Computed values

Formula; Case; Functional; Remark; Result
slab of Si(100)-(2×1) with each dimer atom capped by one H and 5.1 caps per nm² subsequently exchanged for F; recoil ejection of SiF from the surface, 1.18 nm² cell, 0 K, one simulation of a 8.61 eV kick along the outward normal to the whole SiF unit, which is anchored by 3 Si-Si bonds and whose Si sits 1.52 Å below the top atom; r2SCAN molecular dynamics; -; maximum atomic displacement in the slab as the SiF clears the surface 1.14 Å
restructured model of amorphous Si3N4 containing NH2 and NH; recoil ejection of Si(NH2) from the surface, Si(NH2) with 3 Si-N bonds to the surface given 15.18 eV of translational energy straight out along the normal, its Si starting 2.25 Å under the highest atom, single run in a 1.16 nm² cell at 0 K; r2SCAN molecular dynamics; a learned potential made the glass; maximum atomic displacement in the slab as the Si(NH)(NH2) clears the surface 1.66 Å
(2×1)-reconstructed Si0.5Ge0.5(100) surface with every dimer atom capped by a single Cl; recoil ejection of SiCl from the surface, kick along the outward normal to the group SiCl as a whole, which has 1 Si-Si and 2 Si-Ge bonds to the surface and whose Si lies 2.05 Å below the highest atom, 1.22 nm² cell at 0 K, one trajectory after a recoil of 7.958 eV; r2SCAN molecular dynamics; -; maximum atomic displacement in the slab as the SiCl clears the surface 1.03 Å